Within r²SCAN+rVV10, CaPb3I8 (space group P-3m1) is found to have a Hill-averaged shear modulus GH of 7.26 GPa, a modulus of elasticity (Hill average) of 18.61 GPa, a C11 of 29.70 GPa, a C12 of 9.18 GPa, a C13 of 8.62 GPa and a C33 of 18.54 GPa.

In2GaTe2Se (space group P3m1) was studied in LDA, where its mean density of states in a window of roughly ±0.4 eV centred on EF equals 0.410 states/eV per atom.

The (11-20) surface plane of GaAlNP (space group P3m1) (3.5 Å film) was studied in PBEsol, where its E_vac − E_VBM equals 5.67 eV.

Within PBE, Cd9Zn2HgS12 (space group Cm) is found to have an electron band mass of 0.12 m_0.

Suzuki phase Na6MnCl8 was studied in PBE, where its maximum local spin moment equals 4.460 Bohr magnetons.

The (10-11) surface plane of Fe2Ni (space group P-3m1) (9.9 Å film) was studied in PBE, where its mean density of states in a window of roughly ±0.2 eV centred on EF equals 1.151 states/eV per atom, its spin polarization P close to the Fermi level equals -60.87 % and its maximum local spin moment equals 2.801 Bohr magnetons.

Nb incorporated on the Ti sublattice (Nb_{Ti}) (next to 4 Ge and 6 Si) in TiSiGe (space group F222) (8.33% Nb) was studied in PBE, where its mean density of states in a window of roughly ±0.4 eV centred on EF equals 0.354 states/eV per atom.

Se incorporated on the Sb sublattice (Se_{Sb}) in In2PSb (space group R3m) (1 in 7) was studied in PBE (remark: doubtful), where its mean density of states in a window of roughly ±0.4 eV centred on EF equals 0.115 states/eV per atom.

A 2D slab of tetragonal LaOBiS2 (2 layers) was studied in PBE+D3(BJ), where its cleavage energy equals 0.70 J m-2.

Within SevenNet-0 (machine-learned potential), the (100) surface plane of Hf5NbN6 (space group C2/m) (4.7 Å film) is found to have a surface energy σ of 2.37 J m-2.

Within PBE, a (100)-oriented film of MnFeGe4 (about 9 Å thick, with Pb for the outermost Ge) is found to have a WF of 3.83 eV.

Within r2SCAN, In incorporated on the Mo sublattice (In_{Mo}) in TiMoCN (space group P3m1) (1 in 9) is found to have a mean density of states in a window of roughly ±0.4 eV centred on EF of 0.483 states/eV per atom.

The (11-20) surface of Ga2NAs (space group P3m1) (3.6 Å film) was studied in PBEsol+D3(BJ), where its E_vac − E_VBM equals 5.34 eV.

Within r2SCAN, ZrTiSiGe (space group Pm) is found to have a formation energy from the elements of -0.79 eV per atom.

Within PBEsol, the neutral Al vacancy (V_{Al}) in AlGaN2 (space group P-4m2) (32-atom cell) (remark: doubtful: the cell, or its vacuum, may be too small for this result) is found to have a net spin magnetization integrated over the cell of 1 Bohr magnetons and a maximum local spin moment of 0.328 Bohr magnetons.

Within PBE, Al incorporated on the Sn sublattice (Al_{Sn}) (next to 6 As) in Sn4As3P (space group Pm-3m) (1 in 16) is found to have a mean density of states in a window of roughly ±0.4 eV centred on EF of 0.365 states/eV per atom.

Within PET-OMAD-S (machine-learned potential), WMoSi4 (space group Cmmm) is found to have a compression modulus of 209 GPa.

PbSiAs2 (space group R3m) (under -1.5% of biaxial strain in the (0001) plane (on the ordered crystal's own axes)) was studied in PBE+D3(BJ), where its unit-cell edge length a equals 3.820 angstrom and its lattice constant c equals 26.12 angstrom.

Neutral interstitial Li (Li_{i}) in GeSnO4 (space group P21/c) (36-atom cell, from the pure elements) was studied in r2SCAN (remark: doubtful: it includes the strain energy of another functional's geometry), where its E_f equals -1.18 eV.

The neutral Bi vacancy (V_{Bi}) in rhombohedral BiFeO3 (space group R3c) (30-atom cell) was studied in PBE, where its mean radial shift ⟨Δr⟩ of the defect's first neighbours (negative if inward) equals 0.251 angstrom and its displacement d_max of the most displaced host atom equals 0.370 angstrom.

Within r2SCAN, TiTaNb4N6 (space group P3m1) is found to have a mean density of states in a window of roughly ±0.4 eV centred on EF of 0.264 states/eV per atom.

Within PBE, a 2D slab of Ge4H (remark: doubtful: the gap is so narrow that the bands may be crossed or inverted) is found to have a computed energy gap of 0.13 eV.

The (110) surface of Lu2Si2O7 (space group C2/m) (5.3 Å film) was studied in HSE06, where its conduction band minimum below the vacuum level equals 2.42 eV.

PtAu3Ag (space group P1) was studied in PET-OMat-S (machine-learned potential), where its compression modulus equals 142 GPa.